Computed values

D022 titanium trialuminide
functional: EAM (force field)
remark: doubtful: it relaxed to a cell whose proportions differ from the given one's by over 8%
cell volume per atom: 17 Å³ per atom